| Compound | Space group | System | Theory | Remark | Highest optical phonon frequency at Γ [cm-1] |
|---|---|---|---|---|---|
| Sc3C2 | R-3m | - | GGA-PBEsol | without LO-TO splitting | 601 |
| Sr6SeTe5 | C2/m | - | GGA-PBEsol | without LO-TO splitting | 152 |
| ordered LaP0.5As0.5 | R-3m | - | r²SCAN | without LO-TO splitting | 235 |
| Cd2Mg3S2Te3 | R3m | -1% biaxial strain in the (0001) plane | PET-MAD-S 1.6 (machine-learned potential) | without LO-TO splitting | 318 |